Compound; Symmetry; Case; Functional; Remark; Result; experiment
bare Mo(110) surface; -; hexafluoroacetylacetone (enol) adsorbed, surface cell area 1.12 nm², p = 10 Pa; transition-state theory on rev-vdW-DF2//r2SCAN+rVV10; this method missed its lab check on desorption; log10 of the equilibrium site occupancy (fraction of sites) by the intact molecule at 250 °C, neglecting reactions 0.0; -
Cl atom transfer from adsorbed AlCl2 to the Al-terminated θ-CuAl2(001) surface, leaving AlCl*; -; -; harmonic transition-state theory on r2SCAN+rVV10//rev-vdW-DF2; the same calculation in rev-vdW-DF2 missed its lab check on barriers; "log₁₀ of the forward rate constant k_f (s⁻¹) at 200 °C 6.9; log₁₀ of the forward rate constant k_f (s⁻¹) at 300 °C 8.0; log₁₀ of the forward rate constant k_f (s⁻¹) at 400 °C 8.7; log10(k_rev/s⁻¹) at 300 °C, per site at unit coverages 10.6"; -
gas-phase dissociation TiCl3(NEt2) → TiCl2(NEt2) + Cl; -; -; ωB97M-V//ωB97X-D3(BJ); not checked against measurements; bond cleavage energy at 0 K 3.99 eV; -
NbSi2(10-12) surface; #181; outer planes as cut: Nb/Nb/Si/Si at depths of 0.0/0.4/0.5/0.8 Å; optB88-vdW//rev-vdW-DF2; not checked against measurements; electron work function 4.0 eV; NbSi2 (P6222): work function 4.19 eV (298 K)
amorphous 1:1:2 indium-gallium-zinc oxide; -; "H atom (neighbours Ga at 1.66 Å (which has 3 O), Zn at 1.83 Å (3 O), In at 2.20 Å (5 O); nearest O at 2.65 and 2.66 Å) at an O vacancy holding one H (charge 0; as H on metal; the missing O was bonded to 1 In, 1 Ga and 2 Zn; nearest metals Zn at 1.9 Å, Ga at 2.0 Å, In at 2.1 Å, Zn at 2.3 Å and Zn at 3.4 Å)"; HSE06 on r2SCAN geometries; "not checked against measurements; a learned potential made the glass; it may ionize in a larger cell; this form is never the stable one in HSE06"; "A_iso(¹H) 5.6 MHz; smallest-magnitude eigenvalue of the ¹H hyperfine matrix 4.6 MHz; ¹H HFCC (intermediate-magnitude principal component) 5.2 MHz; largest-magnitude principal value of the ¹H hyperfine tensor 7.1 MHz"; -
reaction Ru(tmm)* + O* → Ru(CH2C(CH)CH2)* + OH* on Ru(10-15); -; tmm: trimethylenemethane; harmonic transition-state theory on rev-vdW-DF2; this method missed its lab check on barriers; "log10 of the forward rate constant in s⁻¹ at 200 °C, per site at unit coverages -5.5; log10 of the forward rate constant in s⁻¹ at 300 °C, per site at unit coverages -2.4; log10 of the forward rate constant in s⁻¹ at 400 °C, per site at unit coverages -0.1; log10(k_rev/s⁻¹) at 300 °C, per site at unit coverages -0.2"; -
Si dangling-bond defect (nearest neighbors: two O, one Si) near the Si0.75Ge0.25(110)/SiO2 interface with the Si0.75Ge0.25 epitaxially strained to Si; -; 1.4 Å into the amorphous SiO2 from interface 1, total charge 0, reaction: Si• + H2 → Si-H + H; HISS; "one path at one site in one model; the released atom ends up bonded, not free; the same calculation in HSE06 missed its lab check"; "energy of the initial state with respect to the neutral dangling bond plus free H2 0.12 eV; energy at the top of the minimum-energy path relative to the unreacted neutral dangling bond and isolated H2 0.95 eV; E_FS relative to neutral DB + H2(g) 0.14 eV; ΔE(∞), reactants and products each at infinite separation 0.64 eV"; -
gaseous GaMe(Me-amd); -; name: (N,N'-dimethylacetamidinato)(methyl)gallium; r2SCAN-D4//ωB97X-D3(BJ); not checked against measurements; "IE_v 6.42 eV; adiabatic ionization energy (AIE) 5.26 eV; EA (vertical) 0.23 eV; adiabatic electron affinity (AEA) 0.76 eV; anion vertical detachment energy 1.21 eV"; -
formerly bare AlN(10-10) after exchanging 1.1 N per nm² for F at 3 F per N; -; reaction N(surface) + 3/2 F2(g) → 3 F(surface) + 1/2 N2(g), 0.93 nm^2 surface supercell; RPBE//r2SCAN+rVV10; not checked against measurements; avg. reaction energy, zero to current coverage -13.51 eV; -
α-AlF3(01-12), 5c site; -; reaction Al(SCH3)* + F* + CH3SH(g) → Al(SCH3)2* + HF(g) at a top Al atom (originally bonded to 5 F), 1.92 nm^2 surface supercell; ωB97M-V//r2SCAN+rVV10; "not checked against measurements; a state may be metastable"; ΔE_uptake of the ligand 1.11 eV; -
near-interfacial H_i defect in an a-Al2O3/a-In3GaZn2O8 stack; -; d = 6.8 Å from interface 2 into a-In3GaZn2O8, bonding: 1 O (q = +1), 1 In + 1 Zn (q = -1); DFT (r2SCAN); "one site in one model; shallow levels aren't counted"; stable charge state q for any E_F in the a-In3GaZn2O8 gap 1 e; -
Si-Si bond-breaking attack of OH⁻(aq) on the Si(OH)3-SiH3 cluster model of silicon; -; explicit solvation by 4 further H2O, 1 mol dm⁻³ etchant, by an associative mechanism; r2SCAN-D4/SMD//B3LYP-D4; this method missed its lab check; "free energy of activation ΔG_act (25 °C, max. rise from reactants or any prior minimum) 55.6 kJ/mol; common logarithm of the transition-state theory (TST) rate per bond per second in 1 molar etchant at 25 °C 3.0"; -
SrHfO3 (perovskite); -; -2% biaxial strain in the (110) film plane, Pnma symmetry; DFT-LDA; not checked against measurements; "deformation energy vs. the unstressed lattice 44.3 meV per formula unit; mean in-plane stress σ_∥ (tension positive) -6.3 GPa"; -
Mn(CO)3 + Cl⁺ dissociation channel of isolated MnCl(CO)3⁺; -; -; ωB97M-V//ωB97X-D3(BJ); "not checked against measurements; far from the other functionals"; dissociation energy at 0 K 10.42 eV; -
C; #227; Li in an interstitial position (Li_i), in the q = -1 charge state; DFT (r2SCAN); -; "distance from Li to each of its 6th through 7th closest C neighbors 1.83 Å; bond-stretching force constant k between Li and its 6th through 7th closest C atoms 7.1 eV/Å²; distance from Li to each of its 8th through 9th closest C neighbors 1.89 Å; bond-stretching force constant k between Li and its 8th through 9th closest C atoms 5.1 eV/Å²"; -
bare Ir(111); -; "surface Ir atom (bonded to 9 Ir, and to Zr of the adsorbate; level with the adsorbate-free surface's top heavy atom) beside intact adsorbed ZrCl4, coverage 0.98 per nm²"; RPBE ΔSCF on r2SCAN+rVV10 geometries; its lab check passed, but had no case like this; "binding energy of the Ir 4f7/2 photoemission line (zero at the Fermi level, calibrated using one measured line) 60.43 eV; XPS chemical shift of Ir 4f7/2 from the substrate component -0.38 eV"; -
monoclinic HfO2; #14; Hf-site W (W_Hf), charge 0, spin 1, about C1 symmetry, nucleus: O with 2 Hf at 2.04 to 2.11 Å and 1 W at 2.06 Å, 2.06 Å from the atom with the most spin; r2SCAN on HSE06 geometries; -; "oxygen-17 quadrupole coupling constant (QCC) -2.74 MHz; spin density integrated over the atom's Voronoi cell 0.089 electrons"; -
HF on clean Nb(110); -; coverage 0.81 per nm², reacted: split into F (on Nb) and H (on Nb), 1 F-H bond opened; r2SCAN+rVV10; "this method missed its lab check; other products may be lower"; adsorption energy of the reacted state relative to the gas-phase molecule (negative if exothermic) -3.30 eV; -
m-ZrO2 (-111) slab in vacuum (P21/c, 3 cation layers); -; relaxed in-plane lattice parameters, as-cut surface areas, clean surfaces; LDA on r2SCAN+rVV10 geometries; not checked against measurements; "specific surface energy (mean of both faces) 1.2 J m-2; energy above the bulk monoclinic (P21/c) polymorph 549.5 meV per cation; absolute value of the vacuum-level discontinuity across the film 0.00 eV"; -
pristine MgO(100) after adsorption of 2.8 HCl/nm²; -; removal of one surface atom as MgCl2(g), 1.41 nm^2 surface supercell; RPBE//r2SCAN+rVV10; "not checked against measurements; a rebuilt layer, which a real surface needn't reach; an upper bound"; ΔE_rem (minimum over sites found, any ligands supplied by the surface) 1.57 eV; -
the (32-52) twin boundary in WC-type MoP; -; -; DFT (PBEsol); not checked against measurements; W_sep (work of separation) 3.70 J m-2; -
bare amorphous InGaZnO4; -; "C atom (bonded to O and Co; C-O 1.14 Å, C-Co 1.76 Å; one of 5 alike) of intact adsorbed dicobalt hexacarbonyl tert-butylacetylene, coverage 0.86 per nm²"; HSE06 ΔSCF on r2SCAN+rVV10 geometries; "its lab check passed, but had no case like this; one small patch, and a learned potential made the glass; less sure, as electrons probably drifted into a level that the hole pulls down"; E_B(C 1s) (adsorbate-free surface E_vac = 0, calibrated to one experimental line) 293.71 eV; -
zinc-blende GaAs; F-43m; N on As's site next to a vacancy of As, charge 0, spin 1/2, about C1 symmetry, nucleus: Ga with 1 N at 2.07 Å and 2 As at 2.56 Å, with the most spin; r2SCAN on HSE06 geometries; this charge is never the stable one; spin density integrated over the atom's Voronoi cell 0.398 electrons; -
3C-SiC; F-43m; interstitial Mg, with the pure elements as reservoirs; rev-vdW-DF2 with HSE06 band edges; "a lower state may be missing; not checked against measurements"; "E_form (E_F at midgap) 4.71 eV; ground-state defect charge for E_F − E_V = E_g/2 2 e"; -